| crystal | symmetry | functional | result |
|---|---|---|---|
| La$_4$InGe | C2/c, #15 | r²SCAN | La 5d contribution to N(E$_F$) in states per eV per La atom 0.87; La 4f contribution to N(E$_F$) in states per eV per La atom 0.084; In 5s contribution to N(E$_F$) in states per eV per In atom 0.020; In 5p contribution to N(E$_F$) in states per eV per In atom 0.37; Ge 4s contribution to N(E$_F$) in states per eV per Ge atom 0.020; Ge 4p contribution to N(E$_F$) in states per eV per Ge atom 0.23 |
| Sc$_2$NiPt$_9$ | P4/mmm, #123 | r²SCAN | Sc 3d contribution to N(E$_F$) in states per eV per Sc atom 0.25; Ni 3d contribution to N(E$_F$) in states per eV per Ni atom 0.99; Pt 5d contribution to N(E$_F$) in states per eV per Pt atom 0.82 |
| CrP$_4$O$_{12}$ | C2/c, #15 | r2SCAN+U | Cr 3d contribution to N(E$_F$) in states per eV per Cr atom 0.40; P 3p contribution to N(E$_F$) in states per eV per P atom 0.007; O 2p contribution to N(E$_F$) in states per eV per O atom 0.068 |
| NbV5Ru4 | P4/mmm | r²SCAN | Nb 4d contribution to N(E$_F$) in states per eV per Nb atom 0.47; V 3d contribution to N(E$_F$) in states per eV per V atom 1.08; Ru 4d contribution to N(E$_F$) in states per eV per Ru atom 0.52 |